Computed values

r²SCAN predicts that titanium vanadium carbide (Ti2V2C3) (C2/m, No. 12) has a nearest neighbours (V–C) of 2.00 Å and a nearest neighbours (Ti–C) of 2.11 Å.